Computed values

According to DFT-HSE06, Ti2Hf3Pb5O15 (R3m) (at a pressure of 15 GPa) has a calculated minimum direct energy gap of 3.751 eV.